{"formula": "KNaGa2BiSb7", "sg": "Pmn21", "xc": "r²SCAN", "bulk modulus K [GPa]": 23}
{"formula": "monoclinic BiIn7Sb2Te6", "sg": "C2, monoclinic", "xc": "r²SCAN", "high-frequency dielectric constant ε∞ (r2SCAN)": 11.49}
{"formula": "rhombohedral silica (SiO2)", "sg": "R-3c, rhombohedral", "xc": "r²SCAN", "mass per unit volume [g/cc]": 3.17, "E_hull (compound itself excluded from the hull) [meV per atom]": 113, "energy of cohesion [eV per atom]": 6.36, "experiment": "SiO2 (amorphous): cohesive energy = 1851.5 kJ/mol (298 K, enthalpy of atomisation from thermochemical data); SiO2 (amorphous, fused quartz): density = 2200 kg/m³ (298 K)"}
{"formula": "rhombohedral LaZnON", "sg": "R3m, rhombohedral", "xc": "HSE", "mean atomic volume [A^3/atom]": 19.0}
{"formula": "orthorhombic Y2RuB6", "sg": "Pbam, orthorhombic", "xc": "r²SCAN", "proportion of the positive part of the thermal expansion coefficient α at room temperature cancelled by phonons with Grüneisen parameter γ < 0, from the r2SCAN functional [%]": 0.00, "αV/3 at room temperature (r2SCAN, full QHA) [ppm/K]": 6.2, "average αK_T from 300 to 1000 K calculated with r²SCAN [MPa/K]": 4.63}
{"formula": "(001) tetragonal Cd2SeS surface", "sg": "I-42d, tetragonal", "xc": "r²SCAN", "γ_surf [J/m^2]": 0.54}
{"formula": "cubic Hf2GeN4", "sg": "Fd-3m, cubic", "xc": "r²SCAN", "ΔHf [eV per atom]": -1.18}
{"formula": "orthorhombic bismuth sulfide (Bi2S3)", "sg": "Pnma, orthorhombic", "xc": "HSE06+D3", "net magnetization [μ_B/atom]": 0.00}
{"formula": "tetragonal LiFe2CrV2O8", "sg": "P43212, tetragonal", "case": "transition: Curie", "xc": "HSE06 fit to orders, Monte Carlo", "TC from Jij fitted to HSE06 energies of spin configurations [K]": 337}
{"formula": "orthorhombic GaSiAs", "sg": "P212121, orthorhombic", "xc": "r²SCANh, of the electrons alone, at long wavelengths", "birefringence δ": 0.416, "n": 4.163}
{"formula": "tetragonal PtAu2Al6", "sg": "I4/mmm, tetragonal", "xc": "r²SCAN", "reflectance difference between polarizations at 633 nm [points]": 1}
{"formula": "Ti6Os5Hg", "sg": "P4/mmm", "xc": "r²SCAN", "bulk resistivity at room temperature [micro-ohm cm]": 35.9}